DFT results

[r2SCAN meta-GGA] MgNi2Ga (No. 225), (331)-oriented surface, nonmagnetic calculation: specific surface energy = 1.5 J m-2
[r2SCAN meta-GGA] Ta4Al2C3 (P-3m1): atomic volume = 13 Å³/atom
[r2SCAN+rVV10, averaged at 300 K] Ga2AlGe3As3O18 (No. 150): direction-averaged hole mass = 1.50 mₑ
[r2SCAN meta-GGA] Ti3Sn (No. 225), (331)-oriented surface: specific surface energy = 1.7 J m-2
[r2SCAN+rVV10] In2SbTe (No. 123): density = 6.98 g/cm^3, energy relative to competing phases = 67 meV/atom, crystal binding energy relative to isolated atoms = 2.90 eV atom⁻¹, N(E_F) = 0.30 per eV per atom
[r2SCAN meta-GGA] HoWO4Cl (No. 12), (010)-oriented surface: specific surface energy = 0.5 J m-2
[r2SCAN, against HSE06's band edges] GeSiSe4 (No. 82), As on the Se site (As_Se): acceptor level above the VBM = 2.18 eV, E_peak of the acceptor emission = 0.28 eV, classical carrier capture barrier ΔE_b = 0.04 eV
[r2SCAN+rVV10] La32BTe23 (I-4), (103) surface: specific surface energy = 0.9 J m-2
[r2SCAN meta-GGA] Ca2SnO4 (No. 55): high-frequency dielectric constant ε_∞ (r2SCAN) = 3.66
[r2SCAN meta-GGA] Hf5TiC6 (No. 123), (001)-oriented surface: E_ad (intact NH3, r2SCAN) = -0.83 eV
[HSE06 hybrid DFT] NaBaGeTaO6 (No. 216): heat of formation = -2.5 eV atom⁻¹
[RPBE] Ga2AlSe3 (No. 162), compare: mixture: volume V from the Hammer–Hansen–Nørskov functional (RPBE) = 32.70 Å³/atom, RPBE formation energy = -0.622 eV atom⁻¹